Au7 Ta5 (C2/m); TM; calculated band gap: 0.0 eV
Bi1 Ca2 I1 (R3̄m); r2SCAN; calculated lowest direct bandgap: 1.651 eV
Bi5 Ir2 O12 (C2/m), +2.25% shear strain between [001] and [010]; PBEsol; density of states within about 0.4 eV of the Fermi energy: 0.313 states/eV per atom; total energy per atom referenced to zero strain: 0.967 meV/atom; σ_shear: 0.957 GPa
Al4 As3 Sb1 (R3m), +2% uniaxial strain along [0001], other dimensions held; PBEsol (remark: doubtful); electron effective mass: 0.09 m_e
LuI3 (P63/m), +3.6% shear strain between [0001] and [11-20]; r2SCAN+D3(BJ); directional harmonic mean hole mass ⟨1/mh*⟩⁻¹: 0.487 m_e; total energy per atom referenced to zero strain: 1.465 meV/atom; σ_shear: 0.294 GPa
Hg1 S1 Se1 Zn1 (P3m1); PBEsol; lowest optical-branch frequency at the BZ center (negative for an imaginary mode): 34.85 cm⁻¹
Co1 Li2 O2 Se2 Sr2 (I4/mmm); SevenNet-l3i5 (machine-learned potential) (remark: doubtful: it relaxed to a cell whose proportions differ from the given one's by over 8%); isotropic shear modulus μ (Hill approximation): 33.10 GPa; VRH-averaged elastic modulus E: 84.83 GPa; C11: 121.9 GPa; C12: 61.10 GPa; C13: 41.60 GPa; C33: 75.54 GPa
Ag1 In3 Sb2 Te2 (P4̄m2); PBEsol; ΔEf: -0.1 eV per atom